DFT results

## tetragonal Ca-Ag-Ga-Al compound Ca2AgGa3Al4 (P-4m2, no. 115), neutral silver on the calcium site (AgCa), 30-atom supercell, elemental reference states
PBEsol results
defect formation energy: 2.48 eV

## Rh-Pt-Ni-Al compound RhPt2Ni2Al5, (110) surface slab, ~8 Å thick, indexed on the ordered crystal's axes
HSE06 results
work function: 4.84 eV

## Co6AgCu7 (Amm2)
r2SCAN results
density of states within about 0.4 eV of the Fermi level: 0.630 states/eV per atom
spin polarisation near the Fermi level: -52.48 %
largest spin moment on one atom: 1.987 μB

## orthorhombic mercury zinc sulfide (HgZnS2) (Pmc21, no. 26), (010) surface, t_film = 6.9 Å
SevenNet-l3i5 (machine-learned potential) results
surface energy: 0.18 J/m²

## trigonal cesium calcium indium bromide (CsCaInBr6) (P312, no. 149), (11-20) surface, t_film = 14.4 Å
r2SCAN results
surface energy: 0.15 J/m²

## K2LiSb (Cmcm), Na substituting for Li, 1 in 8
r2SCAN results
lattice constant a: 10.54 Å
lattice constant b: 8.738 Å
lattice constant c: 6.282 Å
mean distance from the doped site to its 2 nearest neighbours: 2.912 Å
change in volume per atom: 1.399 %

## Sc4Hf3Zr3Co4 (P-1)
r2SCAN+rVV10 results
theoretical band gap: 0.00 eV

## tetragonal V-Mo compound VMo7 (P4/mmm, no. 123), substitutional tantalum impurity at the vanadium site (Ta_V), 1 in every 4 substituted
SevenNet-l3i5 (machine-learned potential) results
substitution energy: -0.62 eV

## orthorhombic Ga4NP3 (Pmm2, no. 25), substitutional tellurium impurity at the phosphorus site (TeP) (site 2 of 2), 1 in every 12 substituted
SevenNet-0 (machine-learned potential) results
substitution energy: 0.36 eV

## monoclinic W-Al compound W3Al8 (C2/m, no. 12)
LDA results
volume: 14.5 Å³ per atom

## monoclinic hafnium titanium palladium antimonide (Hf4Ti2PdSb) (Pm, no. 6)
HSE06 results
transverse speed of sound in a polycrystal: 2.320 km/s
elastic Debye temperature: 286.5 K

## Ti-In compound Ti3In, (10-10) surface slab, ~10 Å thick
PBEsol results
remark: doubtful: the cells may differ in a second way, such as a distortion that only some of them made, so their differences needn't come from the stated change
work function: 4.21 eV

## calcium platinum hydride (CaPtH4), (001) surface slab, roughly 10 angstroms thick, using the ordered phase's crystallographic axes, outermost hydrogen atoms replaced by fluorine
HSE06 results
electron affinity: 2.88 eV

## tetragonal sodium silver chloride (Na2AgCl3) (I4/mmm, no. 139), (110) surface, t_film = 11.1 Å
N12-SX results
theoretical band gap: 3.69 eV

## rhombohedral Ba-Pt-In compound BaPt2In (R-3m, no. 166), (11-20) surface, t_film = 9.3 Å
PBEsol results
work function: 3.62 eV

## tetragonal Pt-Na-Ni compound Pt4NaNi11 (P4/mmm, no. 123), intermediate pair
r2SCAN results
density of states within about 0.4 eV of the Fermi level: 1.017 states/eV per atom
spin polarisation near the Fermi level: -70.45 %
net spin moment of the cell: 21.15 μB
largest spin moment on one atom: 1.021 μB
interaction energy of the pair (negative for attraction): -0.254 eV

## monoclinic Co-Ni compound Co3Ni8 (C2/m, no. 12), (100) surface, t_film = 7.5 Å
PET-OMat-S (machine-learned potential) results
surface energy: 2.56 J/m²

## tetragonal Y-Ti-Rh compound YTi2Rh3 (P4/mmm, no. 123)
r2SCAN results
volume: 16.5 Å³ per atom

## TaNb6MoC4 (P3m1)
PBEsol results
density of states within about 0.4 eV of the Fermi level: 0.463 states/eV per atom

## monoclinic zirconium titanium carbide (Zr5TiC6) (C2/m, no. 12), (100) surface, t_film = 13.8 Å
PBEsol results
work function: 4.04 eV

## tetragonal Sc-Ag-Ga compound Sc2AgGa (P4/mmm, no. 123), neutral silver on the gallium site (AgGa), 32-atom supercell, elemental reference states
PBEsol results
defect formation energy: 0.79 eV

## Hf3Zr3TaN8 (R-3m)
HISS results
density of states within about 0.4 eV of the Fermi level: 0.223 states/eV per atom

## BaPd2Au (R-3m), (11-20) surface, 4.6 Å film
r2SCAN results
surface energy: 0.99 J/m²

## monoclinic potassium gold cobalt oxide (K2AuCoO4) (Pm, no. 6)
r2SCANh results
theoretical widest gap near the Fermi level: 2.948 eV
theoretical gap between filled and empty levels: 2.948 eV
largest spin moment on one atom: 1.714 μB